First-principles data

DFT (r2SCAN) run on chalcopyrite GeSb2Zn (110) finished: specific surface energy = 0.58 J m⁻²